First-principles data

r2SCAN+rVV10 run on GeSi2Se6 in Ibam, (110) slab finished: ionization potential (IP) = 6.0 eV
r2SCAN+rVV10 run on ZnSO4 in I-4, (100) slab finished: ionization potential (IP) = 8.7 eV
r2SCAN run on Sr2PbN2 in P4_2/mbc, (001) slab finished: ionization potential (IP) = 3.4 eV
r2SCAN run on Ba3(PO4)2 in R-3m, (0001) surface finished: ionization potential (IP) = 4.5 eV
r2SCAN+rVV10 run on Cs2SiS3 in C2/m, (11-1) slab finished: ionization potential (IP) = 4.3 eV
r2SCAN+rVV10 run on Cr2ZrO8 in P-3m1, (0001) surface, no spin finished: ionization potential (IP) = 8.9 eV
r2SCAN run on CdIn4As4S in R3m, (11-20) slab finished: ionization potential (IP) = 5.2 eV
r2SCAN run on orthorhombic AgInS2, (010) slab finished: ionization potential (IP) = 6.0 eV
r2SCAN run on Bi4O3(BO3)2 in P21/c, (101) surface finished: ionization potential (IP) = 5.0 eV
r2SCAN+rVV10 run on Al4SnBi2Te in I-42m, (102) surface finished: ionization potential (IP) = 4.7 eV
r2SCAN+rVV10 run on Zn2TeSe in P-4m2, (112) slab finished: ionization potential (IP) = 5.6 eV
r2SCAN run on beta-Si3N4 in P6_3/m, (11-20) slab finished: ionization potential (IP) = 5.2 eV
r2SCAN run on tetragonal PtS, (101) slab finished: ionization potential (IP) = 5.7 eV
r2SCAN run on Li2ZnF4 in P4_122, (110) slab finished: ionization potential (IP) = 7.6 eV
r2SCAN run on Cu4TiS4 in I-42m, (001) slab finished: ionization potential (IP) = 5.8 eV
r2SCAN+rVV10 run on VSCl in C2/m, (100) slab finished: ionization potential (IP) = 5.8 eV
r2SCAN run on MgSiAsP in I2_12_12_1, (012) slab finished: ionization potential (IP) = 5.4 eV
r2SCAN+U+rVV10 run on triclinic CuWO4 in P-1, (001) slab finished: ionization potential (IP) = 7.3 eV
r2SCAN+rVV10 run on beta-K2SO4-type Tl2SeO4, (001) slab finished: ionization potential (IP) = 6.2 eV
r2SCAN run on CaMg2Bi2 in P-3m1, (10-11) slab finished: ionization potential (IP) = 4.0 eV
r2SCAN run on zinc-blende BeO, (110) slab finished: ionization potential (IP) = 7.5 eV
r2SCAN+rVV10 run on SrGeTeO6 in P312, (2-1-12) slab finished: ionization potential (IP) = 6.7 eV
r2SCAN run on Ca3Bi2O in Pbam, (011) slab finished: ionization potential (IP) = 3.0 eV
r2SCAN+rVV10 run on HgCd2Te3 in P3m1, (11-20) slab finished: ionization potential (IP) = 5.3 eV
r2SCAN run on MgB2C2 in Ibam, (001) slab finished: ionization potential (IP) = 2.3 eV
r2SCAN+U+rVV10 run on CaCu2O4 in I4_1/amd, (103) slab finished: ionization potential (IP) = 6.0 eV
r2SCAN run on MgMo2O7 in P2_1/c, (001) slab finished: ionization potential (IP) = 7.6 eV
r2SCAN+rVV10 run on 2H-NbS2, (0001) slab finished: ionization potential (IP) = 6.3 eV
r2SCAN+rVV10 run on KPN2 in I-42d, (110) slab finished: ionization potential (IP) = 4.3 eV
r2SCAN+rVV10 run on Tl2HgSnSe4 in I-42m, (110) slab finished: ionization potential (IP) = 4.6 eV
r2SCAN+rVV10 run on TlSbTe2 in R-3m, (10-14) surface finished: ionization potential (IP) = 4.6 eV
r2SCAN run on Ga2SiSe in Pna2_1, (110) slab finished: ionization potential (IP) = 4.8 eV